Calculations on InAl5P6 (P3m1) with DFT (PBEsol) yield a softest optical mode frequency at q = 0 (negative if unstable) of 46.40 cm-1, an average high-frequency dielectric constant of 8.707, a lattice thermal conductivity (κxx + κyy + κzz)/3 at 300 K of 32.10 W/m-K, a phonon thermal conductivity κph in the plane normal to c at 300 K of 41.51 W/m-K, an average lattice thermal conductivity of the isotopically pure crystal at 300 K of 32.13 W/m-K and a long-wavelength index of refraction (isotropic average) of 2.951.
Calculations on BaCaIrAgN (Imma) with BEEF-vdW yield a density of electronic states g(E) within roughly 0.2 eV on either side of the Fermi level of 0.443 states/eV per atom.
With DFT (PBEsol), we obtain for TiW (Cmm2) a density of electronic states g(E) within roughly 0.2 eV on either side of the Fermi level of 1.333 states/eV per atom, a direction-averaged Drude plasma frequency of 4.956 eV and an orientation-averaged ρλ product of 7.879 10⁻¹⁶ Ω m².
With DFT (LDA), we obtain for Lu3Zr2N4 (P-3m1) (remark: doubtful: it includes the strain energy of another functional's geometry) a formation energy from the elements of -1.92 eV/atom.
Calculations on CdMg3O4 (Cmmm) with BEEF-vdW yield a shear modulus (VRH average) of 85.20 GPa, an E_Hill of 212.3 GPa, a Hill-averaged Poisson ratio of 0.246, an isotropic aggregate VP of 7.280 km s⁻¹ and a transverse elastic wave velocity in the polycrystal of 4.224 km s⁻¹.
With PET-OMat-S (machine-learned potential), we obtain for RhZn2Al (I-4m2) a V/N of 14.1 Å3/atom.
Calculations on SiC (C2/m) (-3.6% strain along the [100] axis, no transverse cell relaxation) with hybrid DFT (HSE06) yield a theoretical bandgap energy of 0.81 eV. In experiments on unstrained SiC (4H, P63mc), the band gap is 3.3 eV (indirect).
Calculations on K2I3Br (C2/m) with DFT (PBEsol) yield a formation energy from the elements of -1.15 eV/atom.
With MACE-MPA-0 (machine-learned potential), we obtain for CuPtNiAl3 (P4mm) a bulk elastic modulus of 166 GPa.
Calculations on Si5CGe4 (R3m) (-1% uniaxial strain along [0001]) with OFR2 yield a density of electronic states g(E) within roughly 0.2 eV on either side of the Fermi level of 0.059 states/eV per atom.
Calculations on Cd2HgZnSe4 (Cm) (under biaxial strain of +0.8% in the (001) plane) with PET-OMat-S (machine-learned potential) yield an energy difference ΔE with respect to the unstrained lattice of 0.683 meV/atom and a mean in-plane stress (negative in compression) of 0.475 GPa.
Calculations on alpha-PbO2-type CaCl2 with DFT (r2SCAN) yield a theoretical bandgap energy of 6.22 eV. As measured, CaCl2 (Pnnm) has a band gap of 10.5 eV (single crystal, XPS and quantum yield).
Calculations on MnP-type ZrTe with MACE-MPA-0 (machine-learned potential) yield a formation energy from the elements of -0.90 eV/atom.
Calculations on BaPbI (R-3m) (+1% axial strain in the [11-20] direction) with MACE-MPA-0+D3(BJ) (machine-learned potential) yield an energy difference ΔE with respect to the unstrained lattice of 0.260 meV/atom and a uniaxial stress (+ tensile, − compressive) of 0.197 GPa.
Calculations on Cd2BeSeTe2 (Imm2) with DFT (PBEsol) yield a V/N of 27.8 Å3/atom.
Calculations on Bi2OS2 (P4/nmm) (+1% biaxial strain in the (001) plane) with r2SCAN+D3(BJ) yield a V/N of 21.9 Å3/atom.